At the MACE-MPA-0 (machine-learned potential) level, Ni4Fe3Mn (I4/mmm, tetragonal) (uniaxial strain ε = +1% along [001]) shows a strain energy Es of 0.837 meV per atom and a uniaxial stress (tension positive) of 2.354 GPa.

According to WC, rocksalt lanthanum monosulfide (Fm-3m, cubic) has a density of states within about 0.2 eV of the Fermi energy of 0.554 states/eV per atom, a mean magnitude of the group velocity on the Fermi surface of 7.135 10⁵ m/s, a G_Hill of 42.74 GPa, a Hill Young's modulus EH of 110.8 GPa, an elastic tensor component C11 of 221.0 GPa and an elastic tensor component C12 of 25.36 GPa.